Simulation summary

formula & case & functional & remark & result \\
\hline
As$_2$Se$_3$ (arsenic triselenide) & two-dimensional structure, uniaxial strain of -1.6% parallel to the shortest primitive vector & PBE & - & ionisation energy 4.9 eV \\
GaP (gallium phosphide) & two-dimensional structure, in the GaAs lattice & PBE+D3(BJ) & doubtful & work function φ 5.3 eV \\